DFT results

tetragonal FeNi4Ge3 (P4/mmm, no. 123) by r²SCAN => total magnetic moment per atom 0.5 μB per atom
monoclinic Cd2Ge2P3As (C2, no. 5) by vdW-DF3-opt1 => electron effective mass m* 0.04 mₑ
cubic NbIrSi (F-43m, no. 216) by DFT-LDA => elastic stiffness c44 107.5 GPa, VRH Poisson's ratio 0.327, polycrystalline P-wave velocity 5.781 km/s, S-wave velocity of the polycrystalline material 2.929 km/s, Debye temperature (elastic) 381.9 K
rhombohedral Mg2Zn3S5 (R3m, no. 160), +2.25% shear strain between [1-100] and [11-20] by PBEsol+D3 => total energy per atom referenced to zero strain 0.829 meV atom⁻¹, shear stress τ 0.574 GPa
tetragonal Sr2RhAg (P4/mmm, no. 123) by TM => volume 26 Å³/atom
HfCu2 (P6/mmm), +0.75% biaxial strain in the (0001) plane by SG4 (remark: doubtful) => total energy per atom referenced to zero strain 1.357 meV atom⁻¹
cubic Rb3SbSe4 (I-43m, no. 217) by vdW-DF2 => calculated lowest direct bandgap 0.876 eV
tetragonal Ca3BiBrCl2 (P4/mmm, no. 123) by GAM => harmonic mean of the directional hole effective masses 0.339 mₑ, Voigt–Reuss–Hill shear modulus 17.77 GPa, modulus of elasticity (Hill average) 43.93 GPa, elastic stiffness c11 59.39 GPa, elastic stiffness c12 10.63 GPa
geikielite (MgTiO3) by HSE03 => calculated band gap 5.1 eV; vs expt.: band gap = 3.7 eV (geikielite)
rhombohedral CsInBr2 (R-3m, no. 166), +1.5% biaxial strain in the (0001) plane by HSE => calculated band gap 3.4 eV
orthorhombic TiIrRhPt (Pmmm, no. 47), +3% uniaxial strain along [100] by r²SCAN => lattice parameter a 3.924 Å, length of lattice vector b 3.826 Å, unit-cell parameter c 3.868 Å, ρ 15.38 g/cc, average nearest-neighbor distance ⟨d_NN⟩ 2.721 Å, min. Pt–1NN distance 2.721 Å
Ti5NbC3 (P31m) by SevenNet-0 (machine-learned potential) => volume 13 Å³/atom
cubic Hf3GeO8 (P-43m, no. 215) by GGA-PBEsol => volume 10 Å³/atom
AlScCu2O2Te2 (P4mm) by MACE-MPA-0 (machine-learned potential) (remark: without LO-TO splitting) => highest Γ-point phonon frequency 640 1/cm
triclinic Sr8Pt2PdAu (P-1, no. 2) by r²SCAN => density of electronic states g(E) within roughly 0.4 eV on either side of the Fermi level 0.574 states/eV per atom, Voigt–Reuss–Hill shear modulus 7.52 GPa, modulus of elasticity (Hill average) 19.84 GPa, highest zone-center phonon frequency of the computed cell 127.0 1/cm, mixing energy relative to Sr4PtPd and Sr4PtAu in the C2/m structure -0.258 meV atom⁻¹, VRH Poisson's ratio 0.319
monoclinic In3GaSb4Se4 (Cm, no. 8) by PET-OMAD-S+D3(BJ) (machine-learned potential) => formation energy -0.2 eV/atom